Computed values

When HfNb2Sb(001) [Cmcm] (5.3 Å film) is calculated with HSE, the work function is 3.75 eV. We ran GGA-PBEsol on Pd3TeSe3 [Cm] and found that its bulk modulus is 86 GPa. We ran LDA on a thin (11-20)-oriented layer of KBaBi (about 12 Å thick, with Rb for the outermost K) and found that its computed band gap is 0.00 eV. When In4Ga3P7 [Cm] is calculated with HSE, the computed widest gap near the Fermi level is 1.464 eV and the computed gap between filled and empty levels is 1.464 eV. When BaSrMgAs2(100) [Cmc2_1] (6.8 Å film) is calculated with HLE16, the electron affinity is 2.85 eV. When Ir4Zn3Si [I4/mmm] is calculated with vdW-DF-cx, the density of states within about 0.4 eV of the Fermi level is 0.319 states/eV per atom. When Y2ScIrGa3SnGe [Pm] is calculated with r2SCAN+SOC, the volume is 19.9 Å³ per atom. We ran WC on a thin (001)-oriented layer of Fe2Pd8Au (about 12 Å thick (on the ordered crystal's own axes), with Pt for the outermost Pd) and found that its work function is 4.79 eV. When Co3Ag2Cu2(11-20) [R3m] (5.2 Å film) is calculated with GGA-PBEsol, the work function is 4.42 eV. When the N_{O} defect in Cs2TeO2F4 [C2/m] (1 in 8) is calculated with GGA-PBEsol, the substitution energy is 4.92 eV. When Mn2IrN [P-6m2] is calculated with r²SCAN, the lattice constant a is 2.651 Å, the lattice constant c is 6.601 Å and the density is 13.07 g/cm³. When Sr2Zn3Al5 [P-4m2] is calculated with MS1 (remark: doubtful), the density of states within about 0.4 eV of the Fermi level is 0.335 states/eV per atom. When the Ga_{Cd} defect in KCdCl3 [Imma] (1 in 6) is calculated with GGA-PBEsol, the lattice constant a is 7.190 Å, the lattice constant b is 10.07 Å, the lattice constant c is 7.233 Å, the mean distance from the doped site to its 6 nearest neighbours is 2.504 Å and the change in volume per atom is -0.533 %. When RhIn2 [Fm-3m] is calculated with GGA-PBEsol, the volume is 20.6 Å³ per atom. When the Nb_{Ta} defect (12-fold site) in Ta3B4 [Immm] (1 in 15) is calculated with HSE, the density of states within about 0.4 eV of the Fermi level is 0.231 states/eV per atom. We ran r²SCAN on Cd4HgS5(010) [Imm2] (10.3 Å film) and found that its computed band gap is 1.53 eV. When CaAuCuGe2(100) [I-4m2] (8.5 Å film) is calculated with r2SCAN+SOC (remark: doubtful: it includes the strain energy of another functional's geometry), the surface energy is 0.97 J/m². We ran GGA-PBEsol on In4GaAs3Sb2 [Cm] and found that its lowest optical phonon at the zone centre (negative if imaginary) is 35.34 cm⁻¹. We ran GGA-PBEsol on the In_{Cd} defect in CsCl-type TmCd [Pm-3m] (1 in 16) and found that its density of states within about 0.4 eV of the Fermi level is 3.806 states/eV per atom, its spin polarisation near the Fermi level is -83.93 %, its net spin moment of the cell is 20.6 μB and its largest spin moment on one atom is 1.294 μB. We ran GGA-PBEsol on a neutral Mg vacancy (site 2 of 2) in Mg2AlBiO6 [R3] (40-atom cell, from the pure elements) and found that its defect formation energy is 8.81 eV. When Ti substituting for Zn (site 1 of 3) in α-Zn3P2 [P42/nmc] (1 in 24) is calculated with LDA (remark: doubtful: it includes the strain energy of another functional's geometry), the substitution energy is -0.60 eV. When Rh6Sn6SbS5 [P-1] (middle pair) is calculated with r²SCAN, the shortest distance between the two Sb atoms is 4.061 Å. When the (11-20) surface of CsSnSbBr6 [P312] (7.4 Å film) is calculated with HSE, the computed smallest direct gap is 3.671 eV. We ran HSE on RuNi2Ga3(101) [P4/mmm] (8.4 Å film) and found that its work function is 4.52 eV. We ran r²SCAN on CaIn3Bi2(001) [C2/c] (8.9 Å film) (remark: doubtful: the cells may differ in a second way, such as a distortion that only some of them made, so their differences needn't come from the stated change) and found that its density of states within about 0.2 eV of the Fermi level is 0.281 states/eV per atom. We ran r²SCAN on Ti2Ni3Si4(11-20) [P-3m1] (3.8 Å film) and found that its density of states within about 0.2 eV of the Fermi level is 0.721 states/eV per atom. We ran GGA-PBEsol on the O_{i}× defect in Ca3Cu2O5 [Immm] (50-atom cell) and found that its density of states within about 0.4 eV of the Fermi level is 0.207 states/eV per atom. We ran PET-OMAD-S+D3(BJ) (machine-learned potential) on In2Al3GaSe6 [Cm] and found that its shear modulus (Hill average) is 17.32 GPa, its Young's modulus (Hill average) is 44.07 GPa, its highest zone-centre vibration of the computed cell is 391.3 cm⁻¹, its energy of mixing from InGa2Se3 and InAl2Se3 in the C2/m structure is -8.142 meV/atom and its Poisson's ratio (Hill average) is 0.272. We ran r²SCAN on Sb substituting for S (site 1 of 3) in Li2B2S5 [Cmcm] (1 in 30) and found that its computed widest gap near the Fermi level is 1.399 eV and its computed gap between filled and empty levels is 0.987 eV. When TiVMoCo(110) [F-43m] (10.5 Å film) is calculated with r²SCAN, the surface energy is 2.77 J/m². When a neutral Sb vacancy (site 4 of 4) in Ga7PAs2Sb4 [Imm2] (28-atom cell, from the pure elements) is calculated with GGA-PBEsol, the defect formation energy is 2.34 eV. We ran optB86b-vdW on the Si_{Ge}× defect in Zr2Ti2GeSi [P4mm] (24-atom cell, from the pure elements) (remark: doubtful: it includes the strain energy of another functional's geometry) and found that its defect formation energy is -0.04 eV.